Calculated properties

crystal; space group; case; method; result
tetragonal ordered CdS0.75Te0.25; P-4m2, no. 115; P at the S position (site 2 of 2), 1-in-12 replacement; r2SCAN; "unit-cell parameter a 4.253 Å; unit cell dimension c 12.22 Å; average of the 4 shortest interatomic distances from the doping site 2.490 Å; relative variation of the volume per atom 0.040 %"
tetragonal MgTiCu4; P4/mmm, no. 123; -; r2SCAN; "unit-cell parameter a 3.095 Å; unit cell dimension c 8.477 Å"